Computed values

| crystal | space group | measured | theory | remark | result |
|---|---|---|---|---|---|
| SrAlSi5O2N7 | P1 | - | AFQMC on cohesion (against r2SCAN) | - | cohesive energy correction ΔE_coh from AFQMC 0.03 eV per atom |
| Sm2MnTiO6 | P21/c | - | r2SCAN+U | - | heat of formation -3.39 eV per atom |
| ferberite (FeWO4) | P2/c | formation enthalpy = -274.1 kcal/mol (298 K) | r2SCAN+U+rVV10 | - | heat of formation -2.05 eV per atom |
| LaCo9Si4 (001) | I4/mcm | - | r²SCAN | - | WF 3.27 eV |
| Ca3AlSb3 | Pnma | bulk modulus = 39.1 GPa (speed of sound) | r²SCAN | - | bulk modulus B 41 GPa |
| Cd4BeTe5 | Imm2 | - | r2SCAN+rVV10 | - | magnetic moment 0.00 μB/atom |
| ScGeSe3 | R-3 | - | HSE06+D3 | - | computed smallest valence-to-conduction band separation at the same k-point 1.92 eV; computed SOC-corrected band gap 1.62 eV; D_calc 5.02 g cm⁻³; formation energy with respect to competing phases 13 meV/atom |
| Ta3Mo2Os | P-3m1 | - | r²SCAN | - | magnetic moment 0.00 μB/atom |
| Ra5Bi2O2 | P4/mmm | - | r2SCAN+rVV10 | - | bulk modulus B 37 GPa |
| LiVOF3 | P21 | - | r2SCAN+U | - | D_calc 3.12 g cm⁻³; formation energy with respect to competing phases 12 meV/atom |
| Mn4Co11Ge5 | R-3m | - | r2SCAN+DMFT at 600 K with a fixed double counting, paramagnetic | - | energy gap from paramagnetic DMFT 0.0 eV; maximum DMFT instantaneous local moment √⟨m_z²⟩ 3.58 μB; maximum single-axis long-lived local moment of the paramagnetic phase from DMFT 3.39 μB |
| PdRhO2 | R-3m | - | derived from the RPA on formation and cohesion (on r2SCAN's orbitals) | - | E_form(RPA) normalised by the number of O atoms -1.34 eV |
| CaVSiO5 | P21/c | - | HSE | - | site magnetic moment (max.) 0.72 μB; net magnetization 0.00 T; energy gain of the FM state over the most stable alternative spin configuration -1 meV per magnetic atom |
| Co4Pt3 (103) | I4/mmm | - | r²SCAN | - | WF 4.84 eV |
| Mg4CdO5 | C2/m | - | r²SCAN | - | computed band-gap energy 3.53 eV |
| VRe2O9 (001) | Cmc21 | - | r2SCAN+rVV10 | may be polar | specific surface energy 0.29 J/m2 |
| SrSiF6 | R-3m | - | diffusion Monte Carlo on cohesion (with LDA's fixed nodes, against r2SCAN) | - | diffusion Monte Carlo correction to the cohesive energy 0.02 eV per atom |
| Fe9Pb2Ge7 | P6/mmm | - | r²SCAN | - | D_calc 8.38 g cm⁻³; formation energy with respect to competing phases 152 meV/atom; E_coh per atom 4.05 eV per atom; N(EF) 0.43 per eV per atom |
| La3Al2Ge2 | Immm | - | r²SCAN | - | D_calc 5.57 g cm⁻³; formation energy with respect to competing phases -4 meV/atom; E_coh per atom 4.63 eV per atom; N(EF) 0.39 per eV per atom |
| Fe4CoAl2 | R-3m | - | r²SCAN | - | magnetic moment 1.54 μB/atom |
| BeAl2S4 | I-42m | - | r²SCAN | - | heat of formation -1.25 eV per atom |
| BaAg2MnV2O8 | P-3 | - | r2SCAN+U | - | bulk modulus B 88 GPa |
| K2MnS2 | Ibam | - | r²SCAN | - | bulk modulus B 28 GPa |
| HgCd2 | I4/mmm | - | r²SCAN | - | bulk modulus B 49 GPa |